Calculated properties

Q: What does PET-OMAD-S (machine-learned potential) give for Ag2LiAsTeSe3 (space group P1)?
A: The vt (polycrystal) is 1.337 km s⁻¹ and the Debye temperature from elastic constants is 153.7 K.

Task: estimate the r²SCAN result for BaPtAl6 (space group P4/mmm).
Answer: E_form -0.5 eV per atom

Task: estimate the LAK result for LiAgAlGaS4 (space group I-4).
Answer: E_form -1.1 eV per atom

Q: What does LDA give for barium aluminum tantalate (Ba2AlTaO6) (space group Fm-3m)?
A: The hole effective mass (harmonic mean over directions) is 1.134 m₀.

Task: estimate the LDA result for Sr3CaLi2 (space group P4/mmm).
Answer: density of states within about 0.2 eV of the Fermi energy 1.071 states/eV per atom

Q: What does GW (G0W0 from r2SCAN) give for Ge3Se4O2 (space group P1) ((010)-plane biaxial strain: +2.4%, cell clamped out of plane)?
A: The calculated Eg (direct) is 2.772 eV.

Q: What does LDA give for MgCd4SeTe4 (space group Imm2)?
A: The calculated band-gap energy is 0.6 eV.

Task: estimate the HISS result for Hf2FeCoAl8 (space group I4/mmm).
Answer: net spin moment 0.1 Bohr magnetons per atom

Task: estimate the PBEsol+DMFT result for TaVGa2 (space group Amm2) (-0.8% biaxial strain in the (001) plane).
Answer: largest long-lived d-shell local moment in the paramagnetic state 0.204 μB, largest instantaneous d-shell magnetic moment 1.872 μB and quasiparticle mass enhancement 1/Z 1.223

Task: estimate the revTPSS result for Hf4ZnGa (space group I422).
Answer: V/N 19 Å³ per atom

Q: What does HSE12s give for Ag3Pt4Zn (space group I4/mmm)?
A: The V/N is 16 Å³ per atom.

Q: What does GGA-PBEsol give for SnGeSe2 (space group Cm)?
A: The E_form is -0.3 eV per atom.

Task: estimate the LDA result for SnVSe2Te2 (space group P3m1).
Answer: net spin moment 0.1 Bohr magnetons per atom

Task: estimate the GGA-PBEsol result for Ga4Al (space group C2/m).
Answer: crystal density 5.859 g/cm³, nearest-neighbor distance averaged over all atoms 2.838 Å, a 8.954 Å, lattice parameter b 4.189 Å, lattice constant c 6.406 Å and conventional unit-cell parameter β 133.8 °

Q: What does vdW-DF give for InB4NAs4 (space group R3m)?
A: The average electron effective mass is 0.23 m₀.

Task: estimate the HSEsol+SOC result for RbKAuAs (space group Ama2).
Answer: calculated Eg (direct) 1.425 eV

Task: estimate the LDA result for Ag3Pd5Ni2 (space group Pm).
Answer: density of states within about 0.4 eV of the Fermi energy 1.181 states/eV per atom, spin polarization ratio near the Fermi energy -29.29 % and largest local spin magnetic moment μ_spin 0.637 μB

Q: What does GGA-PBEsol give for SrCo2In2 (space group I4/mmm)?
A: The lowest optical-branch frequency at the BZ center (negative for an imaginary mode) is 106.3 1/cm.

Task: estimate the r2SCAN+D3(BJ) result for TeSe2 (space group R-3m) (+3% (0001) biaxial strain).
Answer: a 4.052 Å, lattice constant c 18.21 Å, crystal density 5.493 g/cm³, nearest-neighbor distance averaged over all atoms 2.839 Å, minimum distance from Te to its nearest neighbors 2.839 Å and longest Te bond length in the first coordination shell 2.839 Å

Task: estimate the MS-B86bl result for CaMg3 (space group Fm-3m).
Answer: density of states within about 0.2 eV of the Fermi energy 0.556 states/eV per atom and ⟨vF⟩ 6.729 10⁵ m/s

Q: What does PET-MAD-S 1.6 (machine-learned potential) give for YAlCO (space group P6_3mc) (remark: without LO-TO splitting)?
A: The maximum zone-center phonon frequency (no LO-TO splitting) is 741 1/cm.

Task: estimate the GGA-PBEsol result for Zr2HfN (space group Immm).
Answer: bulk elastic modulus 146 GPa

Q: What does r2SCAN+rVV10 give for NiPS (space group P3m1)?
A: The E_form is -0.2 eV per atom.

Q: What does PET-MAD-S 1.6 (machine-learned potential) give for Ba2Ta2O7 (space group Imma)?
A: The V/N is 15 Å³ per atom.